We ran harmonic transition-state theory on RPBE//rev-vdW-DF2 on the reaction Mo(N(CH3)2)4* → Mo(N(CH3)2)3* + N(CH3)2* on Mo(110) precovered with 11.4 O per nm² (1.75 nm² of surface per periodic cell) (remark: the layer has a lower arrangement that the search missed; the saddle has no imaginary mode on a rigid slab; the layer rearranges into a higher form than its reference, and a lower one may exist; getting through the layer probably has a higher barrier; may be too fast, as any rise to the separated fragments isn't counted) and found that its common logarithm of the reaction probability per surface collision from the gas phase at 300 °C, layer blocking not included is -27.8.

We ran harmonic transition-state theory on rev-vdW-DF2 on the reaction Ru(EtCp)2* → Ru(cyclo[C(CHCH3)CHCHCHCH])(EtCp)* + H* on Ru(0001) precovered with 10.1 H per nm² (1.59 nm² cell) (remark: this method missed its lab check on clean surfaces' barriers; the search may have missed a lower arrangement of the layer; any barrier to entering the layer is left out; may be too fast, as any rise to the separated fragments isn't counted) and found that its common logarithm of the reaction probability per surface collision from the gas phase at 300 °C, layer blocking not included is 0.0.

When the reaction RhCl(CO)2* → RhCl(CO)* + CO* on Rh(111) precovered with 7.9 CO per nm² (1.01 nm² cell) is calculated with harmonic transition-state theory on optB88-vdW//rev-vdW-DF2 (remark: the same calculation in rev-vdW-DF2 missed its lab check on clean surfaces' barriers; any barrier to entering the layer is left out; may be too fast, as any rise to the separated fragments isn't counted), the common logarithm of the reaction probability per surface collision from the gas phase at 300 °C, layer blocking not included is 0.0.